Computed values

Au4Ag3Sn2 (C2/m), (110) surface, 7.7 Å film; MS1; theoretical electronic band gap: 0.0 eV
UNI (P4/nmm), sheet, 2 layers; rVV10+SOC; maximum local spin moment: 1.687 μ_B; largest magnitude of the atomic orbital moment μL: 1.802 μ_B
1:2 ordered perovskite barium calcium tantalate, Ta-site Nb (Nb(Ta)), 1 in 6; DFT (r2SCAN); substitution energy: 0.7 eV
Y3Sb2Te, (10-10)-oriented film, about 11 Å thick ({211} on the underlying cubic axes), with Sc for the outermost Y; DFT (PBEsol); nearest-neighbor distance averaged over all atoms: 2.905 angstrom; separation of the outermost nuclei along the surface normal: 10.03 angstrom; distance from a substituted site to the nearest host atom in the film: 2.713 angstrom
barium lead zirconium oxide BaPb2Zr3O9 (C2); DFT (PBEsol); average volume per atom: 15 Å^3/atom
gallium aluminum arsenide Ga2AlAs3 (C2), (100) surface plane, 18.0 Å film; DFT (PBEsol); EA: 4.2 eV
erbium thallium selenide ErTlSe2 (R-3m), (11-20) surface plane, 4.1 Å film; DFT (PBEsol); nearest-neighbor distance averaged over all atoms: 2.780 angstrom; slab thickness between the outermost nuclei: 2.152 angstrom; minimum interatomic distance: 2.694 angstrom
In5Ga3Te2Se6 (Cm), sheet, 1 layer; HSE06+D3; EA: 3.9 eV
calcium platinum germanide Ca3Pt2Ge3 (P2_1/m), neutral Pt interstitial (Pt(i)), 32-atom cell, from the pure elements; DFT (r2SCAN); energy of formation: 0.5 eV
palladium platinum germanide PdPtGe (P4/nmm); SOGGA; average DOS within approximately ±0.4 eV of the Fermi level: 0.182 states/eV per atom
cesium potassium cadmium phosphide Cs2K2CdP2 (R-3m); DFT (PBEsol); effective mass of electrons: 0.30 mₑ
Ni3Fe intermetallic (Cm), neutral C at an interstitial site (C(i)), 32-atom cell, Ni-rich; PET-OMat-S (machine-learned potential); energy of formation: 0.9 eV